Calculated properties

1. (10-10)-oriented Co3AuSn2 surface in P-3m1, thickness t = 11.2 Å: LDA mean density of states in a window of roughly ±0.2 eV centred on EF 1.197 states/eV per atom, spin polarisation in the vicinity of the Fermi level -47.92 %, largest atomic spin magnetic moment 1.380 μ_B